First-principles data

Crystal & Symmetry & Method & VBM depth below vacuum [eV] \\
\hline
IrOsSbTeSeS(001) slab & P21 & r2SCAN+rVV10 & 4.97 \\
Y3AsSe3(110) slab & Pm-3m & r2SCAN+rVV10 & 4.53 \\
GdMoN3(110) slab & C2/c & r²SCAN & 5.28 \\
Cs2InGaF6(111) slab & Fm-3m & r2SCAN+rVV10 & 4.92 \\